Crystal	Space group	Case	Theory	Electronic DOS in a window of about ±0.2 eV centered on the Fermi energy [states/eV per atom]
Ni$_2$AgSn	No. 40	P = 8 GPa	r²SCAN+rVV10	0.576